First-principles data

* Mg2PtIn (P6_3/mmc): r²SCAN permittivity at 633 nm (ε1) 0.02, permittivity at 633 nm (ε2) 20
* Pa2IrS6 (P21/c): HSE06 sizes of the largest moments within atomic spheres (Pa) 0.87 μB
* ScMoB4 (P6/mmm): r²SCAN quadrupole coupling size (Mo) 1.11 MHz, highest NQR line (Mo) 0.334 MHz, field gradient Vzz (B) 0.25 ×10²¹ V/m², field gradient's asymmetry (B) 0.00, quadrupole coupling size (B) 0.247 MHz, highest NQR line (B) 0.123 MHz
* KMnPuS3 (Cmcm): r2SCAN+rVV10 quadrupole coupling size (Mn) 28.4 MHz, highest NQR line (Mn) 8.14 MHz
* MoPdAu (I4mm): r²SCAN calculated band gap 0.00 eV
* Rb2TaBr4F2 (C2/m): r2SCAN+rVV10 electrons per atom (filled shells, F 2p) 5.5, band centre from the valence band top (filled shells, F 2p) -6.53 eV
* SnSeS (P6_3mc): r2SCAN+rVV10 shifted to the HSE06 gap refractive index at long wavelengths 2.86, electronic permittivity 8.18, refractive index at 589 nm 3.31, birefringence at long wavelengths 0.102, birefringence at 589 nm 0.075, onset of direct absorption at 1 per μm 2.14 eV
* MnInAlF6 (P312): r2SCAN+U electrons per atom (filled shells, Al 3p) 0.5, band centre from the valence band top (filled shells, Al 3p) -5.70 eV, electrons per atom (filled shells, F 2p) 5.7, band centre from the valence band top (filled shells, F 2p) -4.62 eV